Calculated properties

ωB97M-V/SMD//B3LYP-D4 gives the aqueous cleavage of the Si-N bond of Si(NH2)2(OH)-N(SiH3)2 (a cluster model of silicon nitride) by H2F3⁻ (3 further explicit waters, etchant at 1 mol/L, associative path) (remark: this method missed its lab check; probably overstates the barrier, as another protonated group would leave first; ωB97M-V's Si-N barriers are far below those from measured etch rates) an in vacuo electronic energy contribution to the free energy of activation at 25 °C of 158.7 kJ/mol, an implicit-solvent correction to the activation free energy at 25 °C of -78.9 kJ/mol, a ZPE part of the Gibbs barrier (25 °C) of -2.5 kJ/mol, a ΔH‡_thermal (25 °C, excl. ZPE) of -1.9 kJ/mol and a −TΔS contribution to ΔG‡ at 25 °C of 4.7 kJ/mol.
LAK on r2SCAN geometries predicts that an O atom (bonded to 1 In, 1 Ga and 1 Zn; 3.35 Å from the defect) at interstitial H (charge -1; as a hydroxyl; nearest metals Ga at 2.4 Å, Ga at 2.4 Å, Ga at 2.5 Å, In at 2.6 Å and Ga at 2.8 Å) in amorphous phase of In-Ga-Zn-O with 1:4:1 cation stoichiometry (remark: such values missed their lab check; a learned potential made the glass; metals trap two of the electrons, and in HSE06 such forms are almost never as stable as charge +1; includes a lasting rearrangement of the glass) has a NQCC C_Q for ¹⁷O of 3.08 MHz.
rev-vdW-DF2 predicts that the reaction MoI* + H* → Mo* + HI* on Mo/Si-terminated tetragonal MoSi2(110) (remark: this method missed its lab check; no saddle, and the path may rise further) has an E_max(proposed path) − ΣE(separately adsorbed reactants) of 1.78 eV.
GGA-PBEsol gives Nb_5 on TiN(111):O, with O in all sites of the next N layer (lowest form found, unreacted with the surface) (remark: the same calculation in r2SCAN+rVV10 missed its lab check; a larger cell may hold a lower, longer shape; an idealized termination) an energy released per atom when isolated adatoms aggregate into the cluster (positive if exothermic) of -0.28 eV and a formation energy per atom with respect to bulk metal of 1.88 eV.
DD-PBE0 on HSE06 geometries predicts that a vacancy of C next to a vacancy of C in C (Fd-3m) (charge -1, spin 1/2, about Cs symmetry, nucleus: C with 3 C at 1.49 to 1.51 Å, 3.04 Å from the atom with the most spin, mean of 2 alike) (remark: may be spin-contaminated) has a ¹³C isotropic hyperfine parameter a_iso of -190 MHz, a dipolar ¹³C hyperfine coupling constant T (A∥ = a_iso + 2T) of -51.0 MHz and a local spin population from Voronoi analysis of -0.486 electrons.
HSE predicts that W on Si's site in Si2CN4 (Aea2) (remark: spin-orbit coupling matters here, and is left out; less sure for a partly filled d or f shell; the carriers may be the host's own; a charge may not be stable; the host's gap may be too narrow) has a charge-state transition level (0/-1) referenced to the VBM of 4.36 eV, a charge-state transition level (0/-1) under the CBM of 1.42 eV, a charge-state transition level (-1/-2) referenced to the VBM of 4.74 eV, a charge-state transition level (-1/-2) under the CBM of 1.04 eV, a charge-state transition level (-2/-3) referenced to the VBM of 5.11 eV and a charge-state transition level (-2/-3) under the CBM of 0.68 eV.
r2SCAN+rVV10 predicts that a surface Zr atom (bonded to 6 O, and to Cl of the adsorbate; 1.3 Å below the adsorbate-free surface's top heavy atom; one of 2 alike) beside intact adsorbed MoOCl4 on bare monoclinic-phase ZrO₂ (1̄11) substrate (coverage 0.75 per nm²) (remark: partly dissociated, with a bond stretched by over 18%) has a minimum bond distance r_min(Zr–O) of 2.11 Å, a maximum Zr–O bond length of 2.23 Å and a r(Zr_surf–Cl_ads) of 2.68 Å.
rev-vdW-DF2 + harmonic transition-state theory gives S ingress at the Si-terminated (011) face of PtSi (axes b < a < c, 1.3 S atoms/nm², from its most stable site on the surface to that up to 2.37 Å deep) (remark: not checked against measurements; the saddle leads to a state with a displaced host atom) a log₁₀ k (T = 200 °C, k in s⁻¹) of -29.5, a log₁₀ k (T = 300 °C, k in s⁻¹) of -22.2 and a log₁₀ k (T = 400 °C, k in s⁻¹) of -17.2.
binary-encounter-Bethe (BEB) theory on G0W0 levels//ωB97X-D3(BJ) predicts that gaseous Mo(CO)3(PF3) (name: tricarbonyl(trifluorophosphine)molybdenum) (remark: not checked against measurements) has a rate coefficient for ionization by electron impact (Maxwell–Boltzmann distribution, k_BT_e = 2 eV) of 8.4e-16 m³/s, a rate coefficient for ionization by electron impact (Maxwell–Boltzmann distribution, k_BT_e = 3 eV) of 5.1e-15 m³/s, a rate coefficient for ionization by electron impact (Maxwell–Boltzmann distribution, k_BT_e = 5 eV) of 2.7e-14 m³/s and a rate coefficient for ionization by electron impact (Maxwell–Boltzmann distribution, k_BT_e = 10 eV) of 1.3e-13 m³/s.
rev-vdW-DF2 gives the dissociation of adsorbed MoOCl₄ into adsorbed MoCl₄ and O on CO-precovered Mo(110) (5.3 CO per nm²) (1.12 nm² cell) (remark: this method missed its lab check on clean surfaces' barriers; the saddle has no imaginary mode on a rigid slab; the layer rearranges into a higher form than its reference, and a lower one may exist; any barrier to entering the layer is left out; further bonds break past the saddle) a transition-state level on the energy profile, with the gas-phase reactant as zero of -5.10 eV.
r2SCAN+rVV10 predicts that a shorted capacitor of polar (Pca21) Hf0.5Zr0.5O2 (001) between O-ended RuO2(100) electrodes (8 cation planes thick, ordered alloy, rutile RuO2 strained to fit the film, abrupt single-domain model, polarization counted from cubic fluorite, with 1/2 O removed and 1/2 F added for each outermost cation at its top interface, polarized toward the top interface) (remark: not checked against measurements) has a mean bulk cation–anion polar displacement along the out-of-plane direction of 0.29 Å.
PBE0-D3(BJ) on r2SCAN+rVV10 geometries gives the reaction Si-N + CH3OH → Si-OCH3 + H-N of one molecule with one Si-N bond in a-SiOCN (11 at.% H, Si₄₀O₄₀N₁₈C₁₀H₁₄ supercell) (at one 1.72 Å bond picked for a low transition state, with the attacked Si bonded to 1 O and 3 N, and the leaving N to 1 H and 2 Si at angles of 116° and 116° to the bond) (remark: the same calculation in r2SCAN+rVV10 missed its lab check on reaction energies; the glass is a bond-switching model; the attacked bond doesn't fully break) an overall reaction energy from the free gas molecule and guest-free glass to the product (negative if downhill) of -0.65 eV.